Calculated properties

| Formula | System | Functional | Remark | Result |
|---|---|---|---|---|
| pyrochlore Bi$_2$Ir$_2$O$_7$(110) on top of rhombohedral RbErO$_2$(10$\bar{1}$4) | - | r2SCAN+rVV10 | this method failed a lab check: work of separation | work of separation 1.26 J m⁻² |
| Pm-3m TmAu(100) on Immm Na2PtO2(001) | - | r2SCAN+rVV10 | - | shortest nearest-neighbor distance across the interface 2.08 angstrom; interfacial dipole energy 2.01 eV |
| RhO$_2$/AlGaSb$_2$(110) | - | r²SCAN | - | interfacial energy γ -4.95 J m⁻² |
| Pt(110) contact on β-Ga$_2$O$_3$(100) with Ga replaced by Fe at the interface | impurity sheet density 1.89×10¹⁴ cm⁻² | r²SCAN | a nearly equal site gives another shift; an idealized interface; this method failed its lab check on Si and Ge | ΔE(X_Ga, bulk β-Ga$_2$O$_3$), referenced to the main interface site 0.33 eV; relative energy of the substitutional impurity on the Ga site in the sixth atomic layer of β-Ga$_2$O$_3$, referenced to the main interface site 0.34 eV; substitutional site energy on the Ga site in the fourth atomic layer of β-Ga$_2$O$_3$, relative to the main interface site 0.47 eV; ΔE(X_Ga, 1st atomic layer of β-Ga$_2$O$_3$) vs. main interface site 0.00 eV |